Computed values

Formula & Space group & System & Functional & Remark & Surface energy γ [J m-2] & measured \\
\hline
rhombohedral In$_2$PSb (11-20) & R-3m & 3.9-Å-thick slab & MACE-MPA-0 (machine-learned potential) & - & 0.30 & - \\
anatase iridium oxide (001) & - & 12.1-Å-thick slab & GGA-PBEsol & - & 1.48 & - \\
L10-ordered MnGa (110) & - & 3.8-Å-thick slab & DFT-LDA & doubtful: it includes the strain energy of another functional's geometry & 1.83 & - \\
tetragonal SrNi$_2$As$_2$ (101) & I4/mmm & 7.7-Å-thick slab & GGA-PBE & - & 0.68 & - \\
B11 TiCu (001) & - & 11.7-Å-thick slab & DFT-LDA & - & 3.11 & - \\
rock-salt ScN & Fm-3m & (001) surface, 15.8 Å film & PET-OMat-S (machine-learned potential) & - & 1.16 & - \\
orthorhombic ScGaN$_2$ (100) & Pmn2$_1$ & 10.0-Å-thick slab & AM05 & doubtful: it includes the strain energy of another functional's geometry & 1.38 & - \\
rhombohedral WTiC$_2$ (10-10) & R-3m & 4.4-Å-thick slab & PET-OMAD-S (machine-learned potential) & - & 3.70 & - \\
trigonal Sn$_3$CGe$_2$ (11-20) & P3m1 & 8.3-Å-thick slab & PET-MAD-S 1.6 (machine-learned potential) & - & 0.65 & - \\
NaCl-type thallium iodide (001) & - & 10.7-Å-thick slab & DFT-LDA & doubtful: it includes the strain energy of another functional's geometry & 0.14 & - \\
rhombohedral antimony (11-20) & R-3m & 19.5-Å-thick slab & GGA-PBEsol & - & 0.49 & - \\
orthorhombic W$_3$Mo (010) & Cmmm & 4.5-Å-thick slab & GGA-PBEsol & - & 3.32 & - \\
CdBe4S3Se2 & R3m & (11-20) surface, 5.4 Å film & r²SCAN & - & 0.44 & - \\
orthorhombic barium disulfide (100) & Cmmm & 8.6-Å-thick slab & PET-MAD-S 1.6 (machine-learned potential) & - & 0.84 & - \\
monoclinic NaOH & P21/m & (010) surface, 5.1 Å film & GGA-PBEsol & - & 0.50 & - \\
CuPt-ordered InGaAs$_2$ (11-20) & R3m & 6.2-Å-thick slab & GGA-PBEsol & - & 0.62 & - \\
tetragonal ZrTa$_2$C$_3$ (001) & I4/mmm & 6.8-Å-thick slab & MACE-MPA-0 (machine-learned potential) & - & 2.15 & - \\
strontianite (SrCO3) & Pnma & (001) surface, 16.8 Å film & GGA-PBEsol & - & 0.63 & - \\
delafossite PtCoO$_2$ (11-20) & - & 7.0-Å-thick slab & GGA-PBEsol & - & 1.88 & - \\
WMoSi4 & C2/m & (100) surface, 12.2 Å film & PET-OMAD-S (machine-learned potential) & - & 2.47 & - \\
trigonal Sn$_2$PbS$_3$ (10-10) & P-3m1 & 3.6-Å-thick slab & GGA-PBEsol & doubtful: it includes the strain energy of another functional's geometry & 0.58 & - \\
orthorhombic VWN$_2$ (100) & Imm2 & 7.1-Å-thick slab & GGA-PBE & - & 2.56 & - \\
rutile TiO2 & P42/mnm & (100) surface, 9.2 Å film & SevenNet-0 (machine-learned potential) & - & 0.55 & TiO2 (rutile, P42/mnm): mean surface energy = 2.2 J/m² (calorimetry) \\
cubic CsRbGeF$_6$ (110) & F-43m & 9.5-Å-thick slab & DFT-LDA & doubtful: it includes the strain energy of another functional's geometry & 0.19 & - \\
trigonal HfMoCN (11-20) & P3m1 & 5.9-Å-thick slab & r²SCAN & - & 2.74 & - \\
C54 titanium disilicide (010) & Fddd & 4.1-Å-thick slab & GGA-PBEsol & - & 2.17 & - \\
theta-alumina (001) & - & 10.9-Å-thick slab & rigid-ion Morse (force field) & - & 2.45 & Al2O3 (phase not stated): mean surface energy = 0.905 J/m² (face) \\
ferroelectric lithium tantalate (11-20) & R3c & 5.2-Å-thick slab & GGA-PBEsol & doubtful: it includes the strain energy of another functional's geometry & 1.13 & - \\
vacancy-ordered double perovskite cesium hexachlorostannate (111) & - & 17.9-Å-thick slab & GGA-PBEsol & - & 0.07 & - \\
beta-platinum(II) iodide (010) & - & 12.8-Å-thick slab & PET-OMAD-S (machine-learned potential) & - & 0.42 & - \\
orthorhombic MoGeSi (100) & Pnma & 12.4-Å-thick slab & GGA-PBE & doubtful: it includes the strain energy of another functional's geometry & 1.99 & - \\
orthorhombic W$_3$GeSi$_5$ (100) & Fmm2 & 4.6-Å-thick slab & PET-OMAD-S (machine-learned potential) & - & 2.16 & - \\